Calculated properties

| Compound | Space group | Theory | Remark | Mean electron effective mass [electron masses] |
|---|---|---|---|---|
| Ge₄SnSe₂Te₃ | #160 | LDA | doubtful: the gap is so narrow that the bands may be inverted | 0.31 |